Calculated properties

magnesium zinc oxide (MgZn₂O₃) (P3m1), lithium substitutional on magnesium (site 1 of 2), 1 in every 6 substituted by r2SCAN meta-GGA → lattice constant a 3.251 Å, lattice constant c 15.41 Å, mean distance from the doped site to its 4 nearest neighbours 1.985 Å, change in volume per atom -0.877 %
MgTiNi₂Bi₂ intermetallic (R3m) by PW91 (remark: doubtful: the gap is so narrow that the bands may be crossed or inverted) → theoretical band gap 0.08 eV